Computed values

formula; system; theory; remark; ΔE relative to the polar Pca2_1 film [meV per formula unit]
monoclinic (P21/c) HfO2 with Sn on 6.25% of the cation sites; clamped to the polar phase's (001) plane at -2% biaxial strain, in its own lowest orientation, one quasi-random Hf30Sn2O64 cell; LDA; not checked against measurements; -36.4